With PET-MAD-S 1.6 (machine-learned potential), we obtain for tetragonal diindium pentatelluride (In₂Te₅) (I4/m) a bulk modulus of 16 GPa. With PET-OMAD-S (machine-learned potential), we obtain for Ga2Al3As2P3 (Cm) a bulk modulus of 75 GPa. With MACE-MPA-0 (machine-learned potential), we obtain for rhombohedral B₂Al₂AsPSb₂ (R3m) a bulk modulus of 84 GPa. Calculations on tetragonal CoNiCu (I4mm) with DFT (PBE) yield a bulk modulus of 175 GPa.